First-principles data

Compound	System	Theory	Isotropic hyperfine parameter A_iso of ¹⁴N [MHz]	¹⁴N anisotropic hyperfine constant b (A∥ = a + 2b) [MHz]	CQ(¹⁴N) [MHz]	EFG asymmetry (Vxx − Vyy)/Vzz	Voronoi spin population of the atom [electrons]	Atomic s spin population ρs (PAW sphere) [electrons]
baddeleyite-type hafnia	nearest-neighbor Ca_Hf–N_O pair, charge 0, spin 1/2, on the O site with 3 Hf at a mean 2.08 Å, about C1 symmetry, nucleus: N with 1 O at 1.37 Å, 2 Hf at 2.28 to 2.40 Å and 1 Ca at 2.43 Å, part of the defect and with the most spin	HSE06	27.5	36.8	-6.56	0.57	0.717	0.019